Simulation summary

1. InGaAlN3 [Cmc21], at 10 GPa: GGA-PBE electron effective mass 0.20 m_e
2. gallium oxide [Pbcn, orthorhombic], under biaxial strain of +2.4% in the (001) plane: GGA-PBE electron effective mass 0.19 m_e [experiment: unstrained Ga2O3 (β, C2/m): electron mass = 0.28 m_e]